Computed values

When YLuCu2Te4 (space group No. 10) is calculated with r2SCAN, the orientationally averaged effective hole mass (harmonic average) is 0.336 mₑ.

When Ca6ZrSe8 (space group Fm-3m) (-2.25% biaxial strain in the (001) plane, other dimensions held) is calculated with HSE06, the lowest q = 0 optical phonon frequency ν_opt (minus sign if imaginary) is 73.80 cm⁻¹.

We ran PBEsol on Na2Bi2O2SSe (space group No. 99) (uniaxial strain ∥ [001]: -1.5%) and found that its elastic strain energy is 0.943 meV/atom and its uniaxial stress (tension positive) is -1.060 GPa.

When NaNCO (space group No. 63) is calculated with LDA, the computed electronic band gap is 4.24 eV.

We ran PET-MAD-S 1.6 (machine-learned potential) on Mo2InC (space group R3m) and found that its ΔEf is -0.05 eV atom⁻¹.

We ran HSE06 on ZrRhPdAu (space group No. 47) (uniaxial strain ∥ [010]: -1.6%) and found that its atomic volume is 16.1 Å^3/atom.

When Pd2Co3 (space group No. 139) is calculated with PBEsol, the atomic volume is 12.2 Å^3/atom.

We ran HSE12s on Y2MgAl (space group P4/mmm) and found that its atomic volume is 25.4 Å^3/atom.